Simulation summary

Task: estimate the DFT (r2SCAN) result for the point defect In(Mg) in calcium magnesium zinc germanide Ca2MgZn4Ge3 (space group P-4m2, No. 115) (1 of 4 replaced).
Answer: lattice parameter a 4.189 angstrom, lattice constant c 11.06 angstrom, mean dopant-site bond length (CN = 8) 2.854 angstrom and change in cell volume per atom 0.799 %

Task: estimate the r2SCAN+D3(BJ) result for the point defect Br(S) in GeS2 (space group P42/nmc, No. 137) (1 of 16 replaced).
Answer: substitution energy 1.12 eV

Q: What does DFT (r2SCAN) give for the (11-20) face of intermetallic Mg2Au4AgAl (space group R-3m, No. 166) (11.4 Å slab)?
A: The density of states within about 0.2 eV of the Fermi energy is 0.302 states/eV per atom.

Task: estimate the HISS result for the (001) face of calcium magnesium sulfide CaMgS2 (space group Cmcm, No. 63) (10.9 Å slab).
Answer: electron affinity (EA) 1.50 eV

Q: What does DFT (r2SCAN) give for the (100) face of scandium aluminum tantalum oxide ScAlTa2O8 (space group Cmmm, No. 65) (9.7 Å slab)?
A: The electron affinity (EA) is 5.88 eV.

Task: estimate the DFT (LDA) result for the (001) face of scandium titanium manganese silicide Sc2TiMnSi2 (space group P-4m2, No. 115) (14.1 Å slab) (remark: doubtful).
Answer: work function φ 3.06 eV

Q: What does DFT (LDA) give for delafossite PdCoO2?
A: The density of states within about 0.4 eV of the Fermi energy is 0.449 states/eV per atom.

Task: estimate the DFT (r2SCAN) result for the point defect Au(Bi)⁰ in gold bismuth arsenide AuBiAs (space group P213, No. 198) (calculated in a cell of 24 atoms).
Answer: density of states within about 0.4 eV of the Fermi energy 0.436 states/eV per atom

Task: estimate the r2SCAN+D3(BJ) result for a neutral Sc vacancy (15-fold site) in Sc10As3Se3 (space group P31m) (48-atom cell, from the pure elements).
Answer: formation enthalpy 1.91 eV

Task: estimate the DFT (r2SCAN) result for the point defect Au(Ni) (next to 4 Mo and 8 Pt) in intermetallic MoPt4Ni3 (space group C2/m, No. 12) (1 of 12 replaced).
Answer: density of states within about 0.4 eV of the Fermi energy 1.000 states/eV per atom, spin polarization near the Fermi level -26.39 % and largest single-site spin moment (m_max) 1.076 μ_B

Q: What does hybrid DFT (HSE06) give for Pb4CdS5 (space group Immm)?
A: The calculated direct band gap is 1.264 eV and the hole effective mass (harmonic mean over directions) is 0.304 m0.

Q: What does DFT (r2SCAN) give for Pt substituting for Co (site 1 of 3) in La2Co5B4 (space group Fmmm) (1 in 15)?
A: The lattice parameter a is 5.182 angstrom, the cell length b is 9.749 angstrom, the lattice constant c is 10.62 angstrom, the mean dopant-site bond length (CN = 4) is 2.198 angstrom and the change in cell volume per atom is 1.928 %.

Q: What does SCAN give for the point defect Va(Si)⁰ (site 3 of 4) in Si4C (space group C2/m, No. 12) (calculated in a cell of 30 atoms)?
A: The density of states within about 0.4 eV of the Fermi energy is 0.171 states/eV per atom.

Task: estimate the HSE12s result for the (010) face of Rb5H3Cl2 (space group C2/m, No. 12) (4.3 Å slab) (remark: doubtful: the cells may differ in a second way, such as a distortion that only some of them made, so their differences needn't come from the stated change).
Answer: valence band maximum below the vacuum level 4.43 eV

Task: estimate the DFT (PBEsol) result for In2Al3P2As3 (space group C2, No. 5).
Answer: ΔEf -0.38 eV/atom

Task: estimate the HISS result for the (010) face of cadmium zinc sulfide CdZnS2 (space group Cm, No. 8) (9.8 Å slab).
Answer: calculated energy band gap 3.39 eV

Q: What does DFT (r2SCAN) give for the aluminum vanadium niobium oxide AlVNb2O8 (space group Cm, No. 8)?
A: The ΔEf is -3.00 eV/atom.

Task: estimate the DFT (PBEsol) result for the point defect Sn(Al) (next to 6 Al, 2 Cu and 4 Mo) in intermetallic Mo4NiCuAl10 (space group Pmmm, No. 47) (1 of 20 replaced).
Answer: substitution energy 0.73 eV

Task: estimate the HISS+SOC result for the (010) face of Pb4SnS4Se (space group Imm2, No. 44) (5.9 Å slab).
Answer: valence band maximum below the vacuum level 4.94 eV

Task: estimate the r2SCAN+SOC result for BaAg2BSe4 (space group I-42m, No. 121).
Answer: density of states within about 0.4 eV of the Fermi energy 0.337 states/eV per atom

Task: estimate the DFT (r2SCAN) result for the point defect Ti(Mo) in vanadium molybdenum chromium nitride VMo2CrN4 (space group P-6m2, No. 187) (1 of 8 replaced).
Answer: substitution energy -2.39 eV

Task: estimate the SCAN result for the point defect Co(Ni) in nickel zinc arsenide NiZnAs (space group F-43m, No. 216) (1 of 8 replaced).
Answer: density of states within about 0.4 eV of the Fermi energy 0.464 states/eV per atom

Task: estimate the r2SCAN+SOC result for the (010) surface of PtPd5 (space group C2/m) (8.2 Å film) (remark: doubtful: it includes the strain energy of another functional's geometry).
Answer: E_surf 1.80 J/m2

Q: What does rVV10 give for the zirconium niobium sulfide Zr3NbS8 (space group R-3m, No. 166)?
A: The compression modulus is 40 GPa.

Task: estimate the hybrid DFT (HSE06) result for the (100) surface of IrPt4Pd3 (space group I4/mmm) (9.7 Å film) (remark: doubtful: it includes the strain energy of another functional's geometry).
Answer: E_surf 2.02 J/m2

Q: What does DFT (r2SCAN) give for a (110)-cut slab of intermetallic Y5RuCu4 (roughly 7 Å in thickness, outermost Cu sites occupied by Ag)?
A: The work function φ is 3.59 eV.

Q: What does vdW-DF-C09 give for the zirconium vanadium germanide ZrVGe (space group I4/mmm, No. 139)?
A: The density of states within about 0.2 eV of the Fermi energy is 0.569 states/eV per atom.

Task: estimate the MACE-MPA-0 (machine-learned potential) result for a neutral Ir-on-Si antisite in Ir3NiSi2 (space group P-4m2) (24-atom cell, from the pure elements).
Answer: formation enthalpy 3.60 eV

Q: What does DFT (r2SCAN) give for the point defect Va(Sb)⁰ (next to 4 Ga) in InGa4As2Sb3 (space group Cm, No. 8) (calculated in a cell of 30 atoms)?
A: The calculated gap between the highest occupied and lowest unoccupied levels is 0.000 eV.

Q: What does DFT (PBEsol) give for the point defect Ga(Ti) in tetragonal Mg2TiO4 (1 of 4 replaced)?
A: The cell spin magnetic moment is 0.994 μ_B and the largest single-site spin moment (m_max) is 0.164 μ_B.

Task: estimate the GAM result for Sn substituting for In (next to 4 As) in In4AlN2As3 (space group Cm) (1 in 12).
Answer: density of states within about 0.4 eV of the Fermi energy 0.110 states/eV per atom

Task: estimate the DFT (r2SCAN) result for the cesium mercury fluoride Cs2HgF5 (space group P4/mmm, No. 123).
Answer: lattice parameter a 6.378 angstrom and lattice constant c 4.592 angstrom